First-principles data

formula & space group & case & method & remark & lowest phonon scattering resonance frequency (sharp or broad) from phase-shift analysis [THz] \\
\hline
bixbyite indium sesquioxide & Ia-3 & gold at the indium position (Au_In), In site with S6 symmetry, charge state +2 & PBEsol (partly with r²SCAN force constants) + T-matrix & not checked against measurements; the defect's scattering is probably a little low; a charged defect's resonance can depend on the cell's size & 3.6 \\
wurtzite zinc(II) oxide & P63mc & lead at the zinc position (Pb_Zn), charge state q = 0 & PBEsol (partly with r²SCAN force constants) + T-matrix & not checked against measurements & 1.3 \\
diamond-cubic germanium & Fd-3m & iridium substitutional (Ir_Ge), q = -1 & HSE06 (partly with r²SCAN force constants) + T-matrix & not checked against measurements; rough, as its electronic state depends on the k-points; rough, as an atom is too loosely held to be harmonic; the force constants are rough & 0.65 \\
wurtzite AlN & P63mc & Ta on Al's site, charge +1, 1 unpaired electron & PBEsol (partly with r²SCAN force constants) + T-matrix & not checked against measurements; the defect's scattering is probably a little low; a charged defect's resonance can depend on the cell's size; leaves out scattering by the defect's spin or reorientation; from a small supercell, whose images affect the defect strongly; the force constants are rough; sensitive to a small gap between the defect's levels & 2.5 \\
4H-silicon carbide & - & chromium at the carbon position (Cr_C), chromium shifted off the quasicubic carbon position in the 4H phase, akin to an interstitial with an adjacent vacancy, net charge +1, 3 unpaired electrons & PBEsol (partly with r²SCAN force constants) + T-matrix & not checked against measurements; the defect's scattering is probably a little low; a charged defect's resonance can depend on the cell's size; leaves out scattering by the defect's spin or reorientation; from a small supercell, whose images affect the defect strongly & 3.7 \\
diamond (carbon) & - & indium substitutional (In_C), charge state +1, 2 unpaired electrons & r²SCAN + T-matrix & not checked against measurements; leaves out scattering by the defect's spin or reorientation; rough, as its spin state depends on the k-points & 5.2 \\
corundum-type gallia & - & interstitial iron (Fe_i), charge state +2, 4 unpaired electrons & r²SCAN + T-matrix & not checked against measurements; the defect's scattering is probably a little low; a charged defect's resonance can depend on the cell's size; leaves out scattering by the defect's spin or reorientation & 2.7 \\
MgO & Fm-3m & Al on Mg's site, charge +1 & HSE06 (partly with r²SCAN force constants) + T-matrix & not checked against measurements; the defect's scattering is probably a little low; a charged defect's resonance can depend on the cell's size & 10 \\
BN & F-43m & interstitial Na, charge +1 & PBEsol (partly with r²SCAN force constants) + T-matrix & not checked against measurements; the defect's scattering is probably a little low; a charged defect's resonance can depend on the cell's size & 10 \\
ZB indium(III) phosphide & - & interstitial platinum (Pt_i), charge state q = 0 & PBEsol (partly with r²SCAN force constants) + T-matrix & not checked against measurements; from a small supercell, whose images affect the defect strongly; rough, as an atom is too loosely held to be harmonic & 0.62 \\
beta-silicon nitride & - & cadmium at the silicon position (Cd_Si), q = -2 & HSE06 (partly with r²SCAN force constants) + T-matrix & not checked against measurements; the defect's scattering is probably a little low; a charged defect's resonance can depend on the cell's size; this method makes the pure crystal's conductivity far too high & 2.6 \\